DFT results

r2SCAN meta-GGA run on In2Ga5P6Sb (R3m) finished: lowest optical phonon at the zone centre (negative if imaginary) = 33.80 cm⁻¹